DFT results

When the activated complex in the gas-phase protolytic reaction between Ti(CH3O)3F and CH3OH that yields Ti(CH3O)4 and HF (on the singlet potential energy surface) is calculated with ωB97X-D3(BJ), the interatomic distance R(Ti-F) of the cleaving bond is 2.28 Å, the breaking-bond Ti-F MBO is 0.36, the interatomic distance R(H-O) of the cleaving bond is 1.23 Å, the breaking-bond H-O MBO is 0.42, the interatomic distance R(Ti-O) of the incipient bond is 1.97 Å and the Ti–O Mayer bond order (forming bond) is 0.62.